With binary-encounter-Bethe (BEB) theory on Hartree-Fock orbitals with an ωB97M-V threshold, we obtain for gaseous PtBr2(CO)2 (name: dibromodicarbonylplatinum) (remark: not checked against measurements; Hartree-Fock's electronic state may differ from DFT's) an electron collisional ionisation rate coefficient in a Maxwellian plasma with kT_e = 2 eV of 5.9e-16 m³/s, an electron collisional ionisation rate coefficient in a Maxwellian plasma with kT_e = 3 eV of 4.5e-15 m³/s, an electron collisional ionisation rate coefficient in a Maxwellian plasma with kT_e = 5 eV of 2.7e-14 m³/s and an electron collisional ionisation rate coefficient in a Maxwellian plasma with kT_e = 10 eV of 1.3e-13 m³/s.